- TlFe2AuCl8 (space group P-1): HSE06 hybrid DFT largest magnitude of the magnetisation integrated over one Fe-centred atomic sphere 3.91 μ_B, largest magnitude of the magnetisation integrated over one Cl-centred atomic sphere 0.16 μ_B
- BaRu4Sn6 (space group I-42m): r2SCAN meta-GGA (remark: metallic, and in good metals electrons carry most of the heat) ratio of bulk modulus to shear modulus 1.90, longitudinal wave velocity 4.73 km/s, transverse wave speed cT 2.63 km/s, average acoustic velocity 2.93 km/s, ΘD 311 K, κph,min 0.71 W/(m K)
- TiV3C2As2 (space group P3m1): r2SCAN meta-GGA reflectance (λ = 450 nm) 40 %, reflectance (λ = 550 nm) 54 %, reflectance (λ = 633 nm) 55 %, reflectance (λ = 650 nm) 56 %
- Sm2Fe3Si5 (space group P4/mnc): r2SCAN meta-GGA average Sm Bader charge 1.44 e, average Fe Bader charge -0.33 e, average Si Bader charge -0.38 e